{"compound": "MoSi2", "space_group": "I4/mmm", "system": "interstitial Si, in an open site, not as a dumbbell, lowest such form found", "method": "RPBE + dilute-defect thermodynamics", "remark": "not checked against measurements; may not be converged with the cell's size", "apparent defect formation energy at 300 °C, stoichiometric composition [eV]": 4.87, "apparent activation energy of defect formation at 300 °C for a 0.2 at.% Mo excess [eV]": 6.49, "apparent activation energy of defect formation at 300 °C for a 0.2 at.% Si excess [eV]": 3.82}